First-principles data

Formula, Space group, Case, Method, Remark, Result
bare Ru(0001), -, "reaction [C5H14NSi]* + Hf(OtBu)4 → OtBu* + [C5H14NSi]Hf(OtBu)3* (Hf(OtBu)4 = tetrakis(tert-butoxo)hafnium) at a full inhibitor layer of (dimethylamino)trimethylsilane (bound by SiMe3(NMe2) → SiC5H14N* + ½ H2; 1.9 per nm²), less one molecule per cell,, 1.57 nm² cell, gas at 10 Pa", transition-state theory on optB88-vdW//r²SCAN+rVV10, "not checked against measurements; from a constrained structure, not a true saddle; the final products' energy is unknown; with estimated vibrations", "log10 of the net rate per site in s⁻¹, ignoring competing reactions (150 °C) -21.6; log10 of the net rate per site in s⁻¹, ignoring competing reactions (250 °C) -18.3; log10 of the net rate per site in s⁻¹, ignoring competing reactions (350 °C) -16.2"
Si (elemental silicon), -, "tin-vacancy complex (V_Si–Sn_Si), charge 0, spin 1, about D3d symmetry, nucleus: Si with 4 Si at 2.36 to 2.39 Å, 3.92 Å from the atom with the most spin, mean of 6 alike", r²SCAN on HSE06 geometries, the ground state is unsure; the isotropic part lacks core polarization, isotropic ²⁹Si hyperfine coupling a -4.77 MHz; axial ²⁹Si hyperfine coupling b (A∥ = a + 2b) -0.96 MHz
thermal atomic layer deposition of CoSi2 from Co(CO)3(NO) followed by SiH2I2 on the Si-terminated CoSi2(111) surface, -, "doses: 10 Pa for 2 s then 100 Pa for 10 s, with 5 s purges", a mean-field microkinetic model on r²SCAN+rVV10//rev-vdW-DF2 (worse than guessing on published processes), "this model missed its lab check; the model has no sink for the precursor's carbon, so any that stays limits growth; saturation is unsure, as dense layers rebuild the surface; no growth of CoSi2, with solid Si3N4 favoured; that may be false, as this functional puts deposition too far uphill; not yet steady", net Co growth per cycle (300 °C) 0.024 atoms/nm²; net Si growth per cycle (300 °C) 0.032 atoms/nm²; net Co growth per cycle (400 °C) 0.00 atoms/nm²; net Si growth per cycle (400 °C) 0.00 atoms/nm²
interstitial H near the interfaces of the HfO2/SiO2/Si(110) structure, -, "2.3 Å into the amorphous HfO2 from interface 3, the second interface of SiO2 with HfO2, bonded to 1 O at charge +1, bonded to 3 Hf at charge -1, Fermi level at the VBM of Si, against H2 molecules", HSE06, one site in one model; not checked against measurements, formation energy (charge 0) 2.38 eV; formation energy (charge -1) 1.87 eV
dissociative attachment of a free electron to an isolated ScH molecule producing Sc and H⁻, -, -, CCSD(T)//ωB97X-D3(BJ), not checked against measurements; a ground state's spin is unsure, thermochemical threshold energy at 0 K 1.54 eV
wurtzite Al0.67Sc0.33N with B on 16.7% of the cation sites, -, "(0001) film at -3% biaxial strain, one quasi-random Al24Sc16B8N48 cell", LDA, the same calculation in r2SCAN+rVV10 missed its lab check, electromechanical coupling kt² 7.6 %
Ge, Fd-3m, "in shear on (001) along [110], other stresses relaxed", r²SCAN, -, strain energy (at 21% shear strain) 183.1 meV/atom; strain energy (at 24.5% shear strain) 238.7 meV/atom; strain energy (at 26.8% shear strain) 276.8 meV/atom; strain energy (at 28% shear strain) 296.4 meV/atom; strain energy (at 29.8% shear strain) 324.7 meV/atom; strain energy (at 31.5% shear strain) 352.9 meV/atom
clean (111) surface of rhodium, -, "Br atom (bonded to 3 Rh of the surface) of reacted HBr (split into Br (on Rh) and H (on Rh)), coverage = 1.01/nm2", PBEsol ΔSCF on r²SCAN+rVV10 geometries, not checked against measurements; other products may be lower, "core-level Br 3d5/2 binding-energy shift (relative to Br bonded to H in gaseous HBr, after adding the adsorbate-free surface's work function) -2.88 eV"
Y-doped polar orthorhombic Hf0.5Zr0.5O2 (Pca2₁) with Y on 6.25% of cation sites and charge-compensating vacancies on 1.56% of O sites, -, "lattice-matched to the polar phase's (001) plane under -1% biaxial strain, own minimum-energy orientation, cation disorder from a single Hf15Zr15Y2O63 SQS", r²SCAN, not checked against measurements, shortest edge of the pseudocubic cell 5.016 Å; middle edge of the pseudocubic cell 5.139 Å; longest edge of the pseudocubic cell 5.225 Å
gas-phase dissociation Ru(EtCp)Et⁺ → Ru(EtCp)⁺ + C2H5, -, -, ωB97M-V//ωB97X-D3(BJ), not checked against measurements, dissociation energy at 0 K 2.26 eV
bare amorphous InGaZnO4, -, "etch step *GaF2 + HF(g) → *GaF2-F + H (on 1 O) (HF splitting its H-F bond; once the site has reacted with 2 HF), 1.16 nm² cell", ωB97M-V//r²SCAN+rVV10, not checked against measurements; a surface atom is also pulled from its site; one patch of a glass that a learned potential made; other bonds change too; the product isn't quite the equation's, reaction energy (from the separated reactants to the product) -0.50 eV
the gas-phase dissociation Rh(OAc) → Rh + OAc, -, -, ωB97M-V//ωB97X-D3(BJ), not checked against measurements; a ground state's spin is unsure; an atom's spin-orbit lowering may be too small, bond dissociation energy at 0 K 3.85 eV